Calculated properties

Pt$_{2}$Al$_{3}$ (#164), (10-10) face, 7.3 Å film by DFT-PBEsol → work function 4.7 eV
ordered Na$_{0.5}$Li$_{0.5}$Cl (#123), (110) face, 10.7 Å film by DFT-PBE → CBM depth below vacuum 1.4 eV
Hf$_{2}$TiCN$_{2}$ (#164), (10-10) face, 8.3 Å film by PET-OMat-S (machine-learned potential) → surface energy 2.6 J/m^2
CdZrP$_{2}$ (#156), hafnium substitutional on zirconium (Hf$_{\mathrm{Zr}}$), 1 in 9 by DFT-PBEsol → unit-cell parameter a 4.345 Å, cell length c 5.469 Å, doped-site bond distance d$_{avg}$, averaged over the 5 nearest neighbours 2.614 Å, relative variation of the volume per atom -0.124 %
γ-Ge$_{3}$N$_{4}$ (#227), oxygen substitutional on nitrogen (O$_{\mathrm{N}}$), 1 in 16 by MACE-MPA-0+D3(BJ) (machine-learned potential) → substitution energy E$_{sub}$ -1.7 eV
ScNbSi2 (Pmn21), (100) surface, 3.7 Å film by DFT-PBE (remark: doubtful: the gap is so narrow that the bands may be crossed or inverted) → theoretical minimum direct energy gap 0.061 eV
β-GaSe (#194), nanosheet, 4 layers by MACE-MPA-0+D3(BJ) (machine-learned potential) → cleaving energy 0.3 J/m^2
HfWN$_{2}$ (#174) by DFT-r2SCAN → near-Fermi-level density of states (DOS, window half-width ≈ 0.4 eV) 0.146 states/eV per atom
ZrTiSi2 (Pmc21), (010) surface, 10.3 Å film by DFT-r2SCAN → work function 3.8 eV
IrCo$_{2}$Ni (#11) by DFT-PBE → mean atomic volume 12 Å^3/atom
GeSi11 (Pmm2), neutral H interstitial, 24-atom cell by DFT-HSE06 (remark: doubtful) → net spin magnetization integrated over the cell 0.000 μB, largest atomic spin magnetic moment 0.000 μB
GeS2 (P3221), (0001) surface, 9.2 Å film by DFT-PBE → surface energy 0.4 J/m^2